gaseous Se(NEtMe)(OH), name: (ethylmethylamido)(hydroxo)selenium; r2SCAN-D4//ωB97X-D3(BJ) (remark: not checked against measurements; the ion is at best metastable); adiabatic ionization energy (AIE): 7.43 eV
gaseous Cu(acac)(OH2), name: (acetylacetonato)(aqua)copper; ωB97M-V//ωB97X-D3(BJ) (remark: not checked against measurements; the double hybrid and the other functionals disagree; a structure keeps a stray imaginary mode); adiabatic ionization energy (AIE): 6.74 eV
gaseous AsPh, name: phenylarsenic; ωB97M-V//ωB97X-D3(BJ) (remark: not checked against measurements); adiabatic ionization energy (AIE): 7.70 eV
gaseous Mo(OH)3, name: trihydroxomolybdenum; r2SCAN-D4//ωB97X-D3(BJ) (remark: not checked against measurements; a ground state's spin is unsure); adiabatic ionization energy (AIE): 7.37 eV
gaseous Ti(tBu)Cl2, name: (tert-butyl)dichlorotitanium; ωB97M-V//ωB97X-D3(BJ) (remark: not checked against measurements); adiabatic ionization energy (AIE): 7.21 eV
gaseous TaCl4(dmp), name: tetrachloro(3-dimethylaminopropyl)tantalum; PBE0-D3(BJ)//ωB97X-D3(BJ) (remark: not checked against measurements; the ion is at best metastable); adiabatic ionization energy (AIE): 8.07 eV
gaseous ZnFI, name: fluoroiodozinc; CCSD(T)//ωB97X-D3(BJ) (remark: not checked against measurements); adiabatic ionization energy (AIE): 10.11 eV; adiabatic electron affinity (EA_a): 1.09 eV
gaseous B(NMe2), name: (dimethylamido)boron; B2GP-PLYP-D3(BJ)//ωB97X-D3(BJ) (remark: not checked against measurements); adiabatic ionization energy (AIE): 8.20 eV
gaseous NiCp(allyl), name: (allyl)(cyclopentadienyl)nickel; PBE0-D3(BJ)//ωB97X-D3(BJ) (remark: not checked against measurements); adiabatic ionisation energy to the rearranged cation: 6.78 eV; adiabatic electron affinity (EA_a): 0.43 eV
gaseous AlH2(PMe3), name: dihydrido(trimethylphosphine)aluminium; ωB97M-V//ωB97X-D3(BJ) (remark: not checked against measurements); adiabatic ionization energy (AIE): 5.14 eV
gaseous IrO2Cl2, name: dichlorodioxoiridium; ωB97M-V//ωB97X-D3(BJ) (remark: not checked against measurements; unsure, as CCSD(T) disagrees); adiabatic ionization energy (AIE): 10.07 eV; adiabatic electron affinity (EA_a): 4.29 eV
gaseous InMe(OCH2CF3), name: methyl(2,2,2-trifluoroethoxo)indium; ωB97M-V//ωB97X-D3(BJ) (remark: not checked against measurements); adiabatic ionization energy (AIE): 6.54 eV
gaseous WO(NH2), name: amidooxotungsten; r2SCAN-D4//ωB97X-D3(BJ) (remark: not checked against measurements; a ground state's spin is unsure); adiabatic ionization energy (AIE): 7.60 eV; adiabatic electron affinity (EA_a): 0.96 eV; anion vertical detachment energy: 1.02 eV
gaseous CuH(vtms), name: hydrido(vinyltrimethylsilane)copper; r2SCAN-D4//ωB97X-D3(BJ) (remark: not checked against measurements); adiabatic ionisation energy to the rearranged cation: 7.57 eV; adiabatic electron affinity (EA_a): 0.55 eV; anion vertical detachment energy: 0.80 eV
gaseous Si(O)HMe, name: hydrido(methyl)oxosilicon; PBE0-D3(BJ)//ωB97X-D3(BJ) (remark: not checked against measurements; the ion is at best metastable); adiabatic ionization energy (AIE): 9.77 eV
gaseous SnCl(NMe2), name: chloro(dimethylamido)tin; B2GP-PLYP-D3(BJ)//ωB97X-D3(BJ) (remark: not checked against measurements; a structure keeps a stray imaginary mode); adiabatic ionization energy (AIE): 7.91 eV
gaseous AlMe(NMe2)2, name: bis(dimethylamido)(methyl)aluminium; r2SCAN-D4//ωB97X-D3(BJ) (remark: not checked against measurements); adiabatic ionization energy (AIE): 7.20 eV
gaseous PtH, name: platinum monohydride; CCSD(T)//ωB97X-D3(BJ) (remark: not checked against measurements; includes a large, rough spin-orbit shift; the ion may have a lower form); adiabatic ionization energy (AIE): 9.39 eV
gaseous NiClBr, name: bromochloronickel; r2SCAN-D4//ωB97X-D3(BJ) (remark: not checked against measurements; a ground state's spin is unsure); adiabatic ionization energy (AIE): 10.47 eV
gaseous MoCl4Br, name: bromotetrachloromolybdenum; ωB97M-V//ωB97X-D3(BJ) (remark: not checked against measurements); adiabatic ionization energy (AIE): 9.37 eV; vertical first electron affinity: 3.98 eV
gaseous RuO2F, name: fluorodioxoruthenium; PBE0-D3(BJ)//ωB97X-D3(BJ) (remark: not checked against measurements; the double hybrid and the other functionals disagree; a ground state's spin is unsure); adiabatic ionization energy (AIE): 10.80 eV
gaseous Ta(NEtMe)2, name: bis(ethylmethylamido)tantalum; r2SCAN-D4//ωB97X-D3(BJ) (remark: not checked against measurements; a ground state's spin is unsure); adiabatic ionisation energy to the rearranged cation: 5.33 eV; adiabatic electron affinity (EA_a): 0.03 eV; anion vertical detachment energy: 0.16 eV
gaseous CF3CH=CF2, name: 1,1,3,3,3-pentafluoropropene; r2SCAN-D4//ωB97X-D3(BJ); adiabatic ionization energy (AIE): 10.37 eV
gaseous AlCl2(NHMe), name: dichloro(methylamido)aluminium; r2SCAN-D4//ωB97X-D3(BJ) (remark: not checked against measurements); adiabatic ionization energy (AIE): 8.77 eV; adiabatic electron affinity (EA_a): 0.77 eV; anion vertical detachment energy: 1.83 eV